{"compound": "aluminum nitride", "space_group": "#216", "system": "at 12 GPa", "method": "SCAN+rVV10", "remark": "doubtful", "reciprocal of the direction-averaged inverse hole effective mass [m_0]": 0.710}
{"compound": "alpha-NbO2", "space_group": "I41/a", "system": "-1% biaxial strain in the (001) plane", "method": "MACE-MPA-0 (machine-learned potential)", "remark": "without LO-TO splitting", "highest optical phonon frequency at Γ [1/cm]": 648}